First-principles data

| Crystal | System | Functional | Remark | Stable net charge for a Fermi energy anywhere between the band edges of the MoS₂ monolayer [e] |
|---|---|---|---|---|
| O dangling bond (back-bonded to two Hf atoms) with added H near the amorphous HfO₂/monolayer MoS₂ interface | 1.2 Å into the amorphous HfO2 from interface 1 | HISS | one site in one model; shallow levels aren't counted; a lower structure may be missing | 0.00 |
| an O dangling bond (backed by one Si) with F in place of the O near the interface of amorphous SiO2 on monolayer MoS2 | 1.5 Å into the amorphous SiO2 from interface 1 | HISS | one site in one model; shallow levels aren't counted | 0.00 |